Calculated properties

Within DFT-PBEsol, Al2 O6 Sn1 Sr1 (R32) is found to have an electron band mass of 0.26 m₀.
Ba1 Hf2 O6 Sr1 (P4/mmm) was studied in DFT-PBE (remark: doubtful: it includes the strain energy of another functional's geometry), where its ΔE_f equals -3.4 eV atom⁻¹.
As1 Cl5 (P21/c) was studied in PBE+D3(BJ), where its mean high-frequency relative permittivity equals 3.126 and its directionally averaged long-wavelength refractive index equals 1.768.
Within MACE-MPA-0 (machine-learned potential), Al1 Nb1 (C2/m) is found to have a volume per atom of 17 Å³/atom.
Co2 Ge2 Sr1 (I4/mmm) was studied in DFT (LDA), where its density of states within about 0.2 eV of the Fermi energy equals 0.469 states/eV per atom.
Within DFT (LDA), spinel Y2CdS4 (Fd-3m) (at 1 GPa) is found to have a calculated smallest valence-to-conduction band gap at the same k-point of 0.812 eV.
MgAg2 (Fd-3m) (on the lattice of MgCu2) was studied in PET-MAD-S 1.6 (machine-learned potential), where its lowest ω_opt(Γ) (< 0 if imaginary) equals -107.0 cm^-1.
C2 Hf1 Si1 (P3m1) was studied in DFT-PBE, where its ΔE_f equals -0.1 eV atom⁻¹.
GaAl5P6 (P3m1) was studied in DFT (LDA), where its calculated band gap E_g equals 1.6 eV.
Within DFT-PBEsol, Ag1 Br1 Cl1 Na1 (P3m1) is found to have a ΔE_f of -1.0 eV atom⁻¹.
Within Tersoff (force field), Ge3Si (P3m1) (+1.2% biaxial strain in the (0001) plane) is found to have a strain energy of 3.767 meV/atom and a mean in-plane stress σ_∥ (positive = tensile) of 2.233 GPa.
SnSiO4 (C2) (+2.4% biaxial strain in the (010) plane) was studied in DFT-PBEsol, where its hole effective mass m_h* harmonically averaged over directions equals 1.848 m₀.